First-principles data

NbRuC (P4/nmm) was studied in GGA-PBEsol, where its elastic stiffness coefficient c33 equals 533.8 GPa, its elastic stiffness coefficient c44 equals 162.2 GPa, its isotropic Poisson ratio (VRH) equals 0.251, its aggregate compressional wave velocity VP equals 7.474 km/s, its S-wave velocity of the polycrystalline material equals 4.312 km/s and its elastic Debye temperature θD equals 621.5 K.

Within GGA-PBEsol, Zr4TaN4 (I4/m) is found to have an elastic stiffness coefficient c33 of 490.2 GPa, an elastic stiffness coefficient c44 of 113.5 GPa, an isotropic Poisson ratio (VRH) of 0.258, an aggregate compressional wave velocity VP of 7.069 km/s, a S-wave velocity of the polycrystalline material of 4.039 km/s and an elastic Debye temperature θD of 573.0 K.

NaLi2MoO3F3 (R3) was studied in vdW-DF3-opt1, where its elastic stiffness coefficient c33 equals 109.1 GPa, its elastic stiffness coefficient c44 equals 30.67 GPa, its ΔH_mix relative to Na3MoO3F3 (R3) and Li3MoO3F3 (R3) equals -0.617 meV per atom, its isotropic Poisson ratio (VRH) equals 0.261, its aggregate compressional wave velocity VP equals 5.331 km/s and its S-wave velocity of the polycrystalline material equals 3.031 km/s.

CaY2InN (P4/mmm) was studied in HSE, where its elastic stiffness coefficient c33 equals 146.5 GPa, its elastic stiffness coefficient c44 equals 68.00 GPa and its isotropic Poisson ratio (VRH) equals 0.172.